Relaxed structures from a DFT study of SiHI2 adsorbed on Ru/Si-terminated CsCl-type RuSi(110) precovered with 16.5 Ru per nm²

They can include metastable forms and reference structures, such as a clean host or a free molecule. Learned potentials proposed many of the starting structures, and made any amorphous part.

A slab (HI2Ru48Si33), relaxed in rev-vdW-DF2 with the first 32 atoms held:
84
Lattice="10.1525 0 0 -3.3842 9.5719 0 0 0 27.5" pbc="T T F"
Ru 0.846 1.196 6
Si 3.384 1.196 6
Ru 5.922 1.196 6
Si 8.46 1.196 6
Si 0 3.59 6
Ru 2.538 3.59 6
Si 5.076 3.59 6
Ru 7.614 3.59 6
Ru -0.846 5.982 6
Si 1.692 5.982 6
Ru 4.23 5.982 6
Si 6.768 5.982 6
Si -1.692 8.375 6
Ru 0.846 8.375 6
Si 3.384 8.375 6
Ru 5.922 8.375 6
Si 0 0 8.072
Ru 2.538 0 8.072
Si 5.076 0 8.072
Ru 7.614 0 8.072
Ru -0.846 2.393 8.072
Si 1.692 2.393 8.072
Ru 4.23 2.393 8.072
Si 6.768 2.393 8.072
Si -1.692 4.786 8.072
Ru 0.846 4.786 8.072
Si 3.384 4.786 8.072
Ru 5.922 4.786 8.072
Ru -2.538 7.179 8.072
Si 0 7.179 8.072
Ru 2.538 7.179 8.072
Si 5.076 7.179 8.072
Ru 0.879 1.175 10.128
Ru 5.949 1.173 10.115
Si 0.002 3.581 10.146
Ru 2.513 3.614 10.117
Si 5.062 3.575 10.132
Ru 7.594 3.609 10.115
Ru -0.817 5.962 10.122
Ru 4.258 5.966 10.116
Si 6.773 5.994 10.12
Ru 0.813 8.397 10.127
Ru 5.892 8.394 10.122
Si 3.383 1.197 10.155
Si 8.46 1.188 10.154
Si 1.706 5.991 10.154
Si -1.696 8.383 10.159
Si 3.375 8.364 10.168
Ru -0.828 2.384 12.119
Ru 4.23 2.39 12.107
Ru 2.522 7.172 12.13
Ru 7.599 7.167 12.111
Si 0.007 0.008 12.244
Si 6.795 2.445 12.159
Ru 0.843 4.755 12.246
Si 3.369 4.784 12.216
Ru 5.909 4.805 12.226
Si 8.452 4.783 12.224
Si -0.003 7.165 12.173
Si 5.056 7.202 12.219
Si 1.682 9.55 12.235
Ru 7.611 0.021 12.258
Si 1.706 2.379 12.257
Ru -0.849 9.563 12.29
Ru 5.848 1.311 14.069
Ru 2.683 3.533 14.133
Ru 7.771 3.479 14.138
Ru 4.162 6.037 14.12
Ru -0.907 6.091 14.099
Ru 0.912 8.274 14.148
Ru 6.006 8.293 14.123
Ru 0.694 1.31 14.179
Ru 0.097 3.747 14.532
Ru 5.246 3.745 14.522
Ru 6.71 5.816 14.486
Ru 8.347 1.036 14.565
Ru -1.672 8.425 14.575
Ru 3.288 1.108 14.676
Ru 1.525 5.734 14.701
Ru 3.525 8.582 14.757
Si 5.11 0.132 15.981
I 3.18 6.606 16.601
I 1.663 0.437 16.667
H 5.056 0.088 17.483

A slab (HI2Ru48Si33), relaxed in rev-vdW-DF2 with the first 32 atoms held:
84
Lattice="10.1525 0 0 -3.3842 9.5719 0 0 0 27.5" pbc="T T F"
Ru 0.846 1.196 6
Si 3.384 1.196 6
Ru 5.922 1.196 6
Si 8.46 1.196 6
Si 0 3.59 6
Ru 2.538 3.59 6
Si 5.076 3.59 6
Ru 7.614 3.59 6
Ru -0.846 5.982 6
Si 1.692 5.982 6
Ru 4.23 5.982 6
Si 6.768 5.982 6
Si -1.692 8.375 6
Ru 0.846 8.375 6
Si 3.384 8.375 6
Ru 5.922 8.375 6
Si 0 0 8.072
Ru 2.538 0 8.072
Si 5.076 0 8.072
Ru 7.614 0 8.072
Ru -0.846 2.393 8.072
Si 1.692 2.393 8.072
Ru 4.23 2.393 8.072
Si 6.768 2.393 8.072
Si -1.692 4.786 8.072
Ru 0.846 4.786 8.072
Si 3.384 4.786 8.072
Ru 5.922 4.786 8.072
Ru -2.538 7.179 8.072
Si 0 7.179 8.072
Ru 2.538 7.179 8.072
Si 5.076 7.179 8.072
Ru 0.833 1.206 10.104
Si 3.379 1.185 10.141
Ru 5.892 1.217 10.125
Si 8.463 1.183 10.146
Si 0.015 3.592 10.148
Ru 2.573 3.57 10.112
Si 5.083 3.599 10.131
Ru 7.628 3.58 10.124
Ru -0.876 6.004 10.125
Ru 4.202 6.002 10.131
Si 6.762 5.974 10.132
Ru 5.953 8.349 10.112
Si -1.683 8.384 10.141
Ru 0.868 8.36 10.114
Si 1.694 5.987 10.178
Si 3.381 8.373 10.178
Ru 2.538 0.002 12.106
Ru 7.633 0.019 12.104
Ru 0.835 4.761 12.106
Ru 5.905 4.8 12.139
Si 10.142 0.01 12.231
Ru -0.827 2.379 12.196
Si 1.681 2.401 12.233
Ru 4.217 2.415 12.236
Si 6.774 2.371 12.21
Si -1.67 4.789 12.212
Si 3.349 4.81 12.235
Si 0.014 7.175 12.241
Ru 2.51 7.199 12.247
Si 5.043 7.206 12.238
Ru 7.592 7.187 12.238
Si 1.701 9.561 12.245
Ru 0.98 1.102 14.132
Ru 6.05 1.11 14.131
Ru 2.47 3.65 14.146
Ru 7.557 3.629 14.091
Ru -0.722 5.898 14.13
Ru 4.277 5.947 14.137
Ru 5.845 8.428 14.146
Ru 0.719 8.461 14.195
Ru 5.045 3.495 14.465
Ru 6.843 6.042 14.464
Ru 3.581 1.432 14.553
Ru 8.622 1.394 14.627
Ru -0.123 3.388 14.615
Ru -1.853 8.11 14.559
Ru 1.803 6.131 14.795
Ru 3.284 8.227 14.787
H -0.589 9.389 15.211
Si 1.572 7.872 16.394
I 1.327 4.244 16.653
I 4.904 9.303 16.651

A slab (HI2Ru48Si33), relaxed in rev-vdW-DF2 with the first 32 atoms held:
84
Lattice="10.1525 0 0 -3.3842 9.5719 0 0 0 27.5" pbc="T T F"
Ru 0.846 1.196 6
Si 3.384 1.196 6
Ru 5.922 1.196 6
Si 8.46 1.196 6
Si 0 3.59 6
Ru 2.538 3.59 6
Si 5.076 3.59 6
Ru 7.614 3.59 6
Ru -0.846 5.982 6
Si 1.692 5.982 6
Ru 4.23 5.982 6
Si 6.768 5.982 6
Si -1.692 8.375 6
Ru 0.846 8.375 6
Si 3.384 8.375 6
Ru 5.922 8.375 6
Si 0 0 8.072
Ru 2.538 0 8.072
Si 5.076 0 8.072
Ru 7.614 0 8.072
Ru -0.846 2.393 8.072
Si 1.692 2.393 8.072
Ru 4.23 2.393 8.072
Si 6.768 2.393 8.072
Si -1.692 4.786 8.072
Ru 0.846 4.786 8.072
Si 3.384 4.786 8.072
Ru 5.922 4.786 8.072
Ru -2.538 7.179 8.072
Si 0 7.179 8.072
Ru 2.538 7.179 8.072
Si 5.076 7.179 8.072
Ru 0.816 1.214 10.12
Si 3.383 1.192 10.144
Ru 5.885 1.223 10.121
Si 8.453 1.188 10.149
Si 0.003 3.594 10.149
Ru 2.569 3.568 10.129
Si 5.08 3.592 10.144
Ru 7.642 3.567 10.12
Ru -0.876 6.003 10.128
Si 1.689 5.979 10.15
Ru 4.204 6.005 10.12
Si 6.76 5.971 10.129
Ru 5.959 8.349 10.119
Si -1.685 8.386 10.129
Ru 0.876 8.357 10.12
Si 3.39 8.385 10.149
Ru 2.539 0.002 12.107
Ru 7.614 0.001 12.091
Ru 0.845 4.786 12.132
Ru 5.919 4.783 12.109
Si 10.136 0.013 12.222
Ru -0.834 2.409 12.238
Si 1.704 2.388 12.236
Si 6.782 2.384 12.234
Si 3.392 4.777 12.235
Si 8.452 4.788 12.227
Si -0.007 7.185 12.226
Ru 2.526 7.165 12.239
Si 5.058 7.191 12.221
Ru 7.604 7.184 12.249
Si 1.705 9.563 12.233
Ru 4.239 2.386 12.271
Ru 0.943 1.097 14.127
Ru 6.05 1.106 14.124
Ru 2.39 3.695 14.137
Ru 7.5 3.665 14.133
Ru -0.715 5.889 14.141
Ru 4.354 5.927 14.125
Ru 0.733 8.459 14.131
Ru 5.805 8.457 14.124
Ru 3.444 1.304 14.544
Ru -0.098 3.456 14.531
Ru 4.993 3.502 14.541
Ru 1.785 6.122 14.533
Ru 6.898 6.148 14.52
Ru -1.808 8.194 14.52
Ru 8.635 1.443 14.694
Ru 3.208 8.133 14.695
I 4.3 9.53 16.702
I 4.129 2.472 16.802
Si 6.094 1.412 18.405
H 5.219 0.161 18.564
